Calculated properties

Within SCAN, Al4B3Sb7 (Imm2) (remark: doubtful) is found to have an effective mass of electrons of 0.19 m_e. Ruddlesden-Popper Sr2SnO4 (I4/mmm) was studied in HSE, where its effective mass of electrons equals 0.35 m_e. Bi2Ga2Te3S3 (Pm) was studied in r²SCAN+D3(BJ) (remark: doubtful: the gap is so narrow that the bands may be inverted), where its effective mass of electrons equals 0.19 m_e. Within r²SCAN, the barium iridium oxide Ba3IrO6 (C2/m) is found to have an effective mass of electrons of 0.81 m_e. Mg5SeTe4 (I-4) was studied in GLLB-SC, where its effective mass of electrons equals 0.21 m_e. Zn5STe4 (Imm2) was studied in r²SCAN, where its effective mass of electrons equals 0.14 m_e. Within HSE, the iridium gold sulfide IrAuS4 (P2/m) (under biaxial strain of +0.75% in the (001) plane) is found to have an effective mass of electrons of 0.49 m_e. Within GGA-PBEsol, AgCuCdSiTe4 (I-4) (remark: doubtful: the gap is so narrow that the bands may be inverted) is found to have an effective mass of electrons of 0.04 m_e. Within r²SCAN+D3(BJ), C14H4S12 (P-1) (+2.4% equibiaxial strain in (010), other strain components zero) is found to have an effective mass of electrons of 2.63 m_e. Cs2ZnGeSe4 (P4/nbm) was studied in r²SCAN, where its effective mass of electrons equals 0.55 m_e. Within mBJ, Al5PAs3Sb (C222) (C2-type order, 40% pairs of dissimilar atoms) is found to have an effective mass of electrons of 0.33 m_e. Within GGA-PBEsol, the lanthanum scandium aluminum oxide LaScAl2O6 (Imm2) (under biaxial strain of +0.8% in the (001) plane) is found to have an effective mass of electrons of 1.58 m_e.